DFT results

With DFT-HSE06, we obtain for HfGe2 (Fddd) a density of states within about 0.2 eV of the Fermi level of 0.304 states/eV per atom. With DFT-r2SCAN, we obtain for CdZn3Se3Te (R3m) a density of 5.452 g/cm³, a mean distance to the nearest neighbour of 2.488 Å, a lattice constant a of 4.164 Å, a lattice constant c of 40.97 Å and a mean distance from the Cd site to its 4 nearest neighbours of 2.666 Å. Calculations on Na6B2AsP3 (R3) with MACE-MPA-0 (machine-learned potential) yield a shear modulus (Hill average) of 7.93 GPa, a Young's modulus (Hill average) of 21.87 GPa, a Poisson's ratio (Hill average) of 0.379, a longitudinal speed of sound in a polycrystal of 4.514 km/s, a transverse speed of sound in a polycrystal of 1.992 km/s and an elastic Debye temperature of 236.5 K. Calculations on Gd3CsNa2S6 (C2/m) with DFT-PBEsol (remark: without LO-TO splitting) yield a top optical phonon of 275 cm-1. Calculations on InSnSb (P3m1) with DFT-HSE06 yield a density of states within about 0.2 eV of the Fermi level of 0.310 states/eV per atom and a mean Fermi velocity of 10.24 10⁵ m/s. Calculations on Ti3S2Se4 (P-3m1) with r2SCAN+rVV10 (remark: without LO-TO splitting) yield a top optical phonon of 372 cm-1. Calculations on LuNbS2O2 (C2) with DFT-PBEsol (remark: doubtful: the cell and its end members may not have kept one structure) yield an energy of mixing from LuNbO4 and LuNbS4 in the C2/c structure of 145.7 meV/atom. With DFT-r2SCAN, we obtain for beta-TeO3 (remark: without LO-TO splitting) a top optical phonon of 847 cm-1. With PET-OMat-S (machine-learned potential), we obtain for HfNi2As2 (P-3m1) a volume of 16 Å³/atom. With optPBE-vdW, we obtain for SnHgSe2 (Pmmn) a theoretical band gap of 0.0 eV. Calculations on Mg2GeZnO4 (Pmm2) (on the lattice of Mg2SnZnO4) with GW (G0W0@r2SCAN) yield a theoretical band gap of 2.6 eV. With PET-OMat-S+D3(BJ) (machine-learned potential), we obtain for RbCdSbBr3Cl3 (P1) (+1.6% uniaxial strain along [100]) a volume of 34 Å³/atom.